Within DD-PBE0 on HSE06 geometries, C<sub>O</sub>-Mg<sub>Hf</sub> in polar orthorhombic hafnium oxide in Pca2<sub>1</sub> (charge +1, spin 1/2, on the O site with 3 Hf at a mean 2.10 Å, about C1 symmetry, nucleus: O with 1 C at 1.41 Å, 2 Hf at 2.16 to 2.32 Å and 1 Mg at 2.34 Å, 1.41 Å from the atom with the most spin) (remark: the electron may be partly the host's own) is found to have an isotropic ¹⁷O hyperfine coupling a of -11.9 MHz, an axial ¹⁷O hyperfine coupling b (A∥ = a + 2b) of -14.0 MHz, a quadrupole coupling eQVzz/h of ¹⁷O of -7.73 MHz and a net spin on the atom (in its Voronoi cell) of 0.081 electrons.
W<sub>Hf</sub>-H<sub>i</sub> in HZO (HfZrO<sub>4</sub>) in Pc (polar orthorhombic phase, Hf and Zr in alternate (001) planes, charge -2, spin 1/2, about C1 symmetry, nucleus: O with 2 Zr at 2.11 to 2.26 Å, 1 Hf at 2.27 Å and 1 W at 2.29 Å, 2.29 Å from the atom with the most spin) was studied in PBEsol on HSE06 geometries, where its isotropic ¹⁷O hyperfine coupling a equals -6.91 MHz, its axial ¹⁷O hyperfine coupling b (A∥ = a + 2b) equals -2.55 MHz, its quadrupole coupling eQVzz/h of ¹⁷O equals -1.70 MHz and its net spin on the atom (in its Voronoi cell) equals 0.024 electrons.
Nb<sub>Zr</sub>-Sc<sub>Zr</sub> in monoclinic zirconia (charge +1, spin 1/2, about C1 symmetry, nucleus: O with 3 Zr at 2.04 to 2.18 Å, 2.87 Å from the atom with the most spin) was studied in PBEsol on HSE06 geometries (remark: a lower, rearranged state exists), where its isotropic ¹⁷O hyperfine coupling a equals -3.06 MHz, its axial ¹⁷O hyperfine coupling b (A∥ = a + 2b) equals -8.55 MHz, its quadrupole coupling eQVzz/h of ¹⁷O equals -1.03 MHz and its net spin on the atom (in its Voronoi cell) equals 0.054 electrons.
Within hybrid DFT (HSE06), Mg<sub>Ga</sub>-Sn<sub>Ga</sub> in beta-gallium oxide in C2/m (charge +1, spin 1/2, on the Ga site with 6 O at a mean 2.00 Å and the Ga site with 6 O at a mean 2.00 Å, about C1 symmetry, nucleus: O with 3 Ga at 1.85 to 1.93 Å, 2.76 Å from the atom with the most spin) is found to have an isotropic ¹⁷O hyperfine coupling a of -5.14 MHz, an axial ¹⁷O hyperfine coupling b (A∥ = a + 2b) of -6.00 MHz, a quadrupole coupling eQVzz/h of ¹⁷O of 6.65 MHz, a field-gradient asymmetry η of 0.13, a net spin on the atom (in its Voronoi cell) of 0.031 electrons and a net s spin on the atom (in its PAW sphere) of 0.001 electrons.
Within r2SCAN on HSE06 geometries, C on O's site next to Ge on Al's site in α-Al2O3 in R-3c (charge 0, spin 1/2, about C1 symmetry, nucleus: O with 1 Ge at 1.89 Å and 3 Al at 1.89 to 1.97 Å, 2.92 Å from the atom with the most spin) (remark: in a test radical the isotropic part was over 25% off the all-electron value) is found to have an isotropic ¹⁷O hyperfine coupling a of -9.76 MHz and an axial ¹⁷O hyperfine coupling b (A∥ = a + 2b) of -3.09 MHz.